[r2SCAN meta-GGA] HfPtSi (space group Pnma): localised surface plasmon Q factor (−ε1/ε2) for 633 nm light = 0.00, spectral reflectance at 633 nm = 53 %, luminous transmittance in daylight (10 nm film) = 21 %
[BSE on r2SCAN] NH4OF5 (space group Fmm2): linear dichroism at the N 1s absorption edge = 26.323 Mb, E_CBM − E_peak for the first N K-edge XANES peak (BSE) = 8.6 eV
[r2SCAN+D4] CICl₃ (space group R3m): electric field gradient Vzz at the Cl site = 40.50 10²¹ V/m², field-gradient asymmetry (Vxx − Vyy)/Vzz at the Cl nucleus = 0.02, chlorine-35 nuclear quadrupole resonance (NQR) frequency = 40.01 MHz, ³⁵Cl NQCC = 80.02 MHz
[r2SCAN meta-GGA] Li₂Be₂O₃ (space group C2/m): net magnetic moment μ = 0.0 μB/atom
[r2SCAN meta-GGA] LiZn2 (space group Fd-3m): hyperbolic bandwidth = 0.00 eV, chroma C* = 3, perceptual lightness L* = 87, redness (a*) = -1, b* component in CIE L*a*b* color space = -3, lowest plasma energy Ep over electric-field directions = 6.14 eV
[r2SCAN+rVV10] HBO₂ (space group P2₁2₁2₁): ΔHf = -2.0 eV atom⁻¹; vs measured: HBO2 (phase not stated): formation enthalpy -794.25 kJ/mol (298.15 K)
[HSE06 hybrid DFT] otavite (CdCO₃): ΔHf = -1.4 eV atom⁻¹; vs measured: formation enthalpy -750.6 kJ/mol (otavite, 298 K)
[r2SCAN+rVV10] KSnVO4 (space group P213): density = 3.60 g/cm^3, cohesive energy = 5.07 eV atom⁻¹
[r2SCAN meta-GGA] Mg₂CuAl₃ (space group R3̄m): average volume per atom = 17 A^3/atom
[r2SCAN+rVV10] KAu₃Te₂ (space group P3̄m1): net magnetic moment μ = 0.0 μB/atom
[the Bethe-Salpeter equation (on r2SCAN's bands)] Li6Mg5In4Cl20 (space group I4/mmm): total oscillator strength per unit volume of the lowest-energy bright exciton = 2.32 per nm³, energy of the lowest singlet exciton relative to the lowest triplet = 728.9 meV, first bright exciton's oscillator strength in its most strongly absorbed polarisation = 3.5 per nm³, BSE binding energy of the lowest singlet exciton = 0.464 eV, first bright exciton energy above S1 = 0.000 meV, offset above S1 of the lowest singlet exciton that is not optically dark = 0.000 meV
[an optimally tuned hybrid (PBE-based, with a spin-orbit correction)] SbSI (space group Pnma): calculated optimally tuned hybrid-functional separation between the lowest direct gap and the fundamental gap = 0.17 eV